Calculated properties

cobalt digermanide in Cmce, (100) biaxial strain, ε = -1.5%; r²SCAN; density of states within about 0.4 eV of the Fermi energy 0.367 states/eV per atom; strain energy per atom 5.893 meV/atom; mean in-plane stress σ∥ (positive = tensile) -4.568 GPa
CaLiBi in I4/mmm, on the lattice of CaMgBi; PET-OMAD-S (machine-learned potential) (remark: without LO-TO splitting); highest Γ-point phonon frequency 277 cm^-1
MnCuZn6 in P4/mmm; PBEsol+SOC; density of states within about 0.2 eV of the Fermi energy 0.328 states/eV per atom; largest atomic spin magnetic moment 3.053 Bohr magnetons; maximum on-site orbital magnetic moment (absolute value) 0.013 Bohr magnetons
Hg₃NBr₃ in Pm; GGA-PBEsol; mean atomic volume 26 Å^3/atom
ScIrRhGa intermetallic in F4̄3m; LDA (VWN); density of states within about 0.2 eV of the Fermi energy 0.176 states/eV per atom; average vF 4.426 10⁵ m/s
TiMo3CN3 in Pm-3m; GGA-PBEsol; νH 0.329; polycrystalline longitudinal sound velocity 7.990 km s⁻¹; transverse acoustic velocity vT in polycrystalline form 4.038 km s⁻¹; ΘD (elastic) 629.8 K
Zn₃MgS₂Se₂ in Pm; HSE; lowest zone-centre optic mode frequency (negative when imaginary) 58.91 cm^-1
SnHgAsSb in R3m; GGA-PBEsol; C33 71.78 GPa; C44 10.57 GPa; νH 0.343; polycrystalline longitudinal sound velocity 3.113 km s⁻¹; transverse acoustic velocity vT in polycrystalline form 1.523 km s⁻¹; ΘD (elastic) 161.9 K